GGA-PBEsol run on solute C at the asymmetric Σ75 (3 -4 0)/(2 -11 10) interface between two CsCl-type RuAl grains misoriented by 52.2°, lowest arrangement found, 4.5 solute atoms per nm² (remark: not checked against measurements; the solute changed the boundary's structure; a lower structure may exist) finished: mean energy of segregation per solute atom from its most stable position in bulk RuAl (negative if exothermic) = -1.26 eV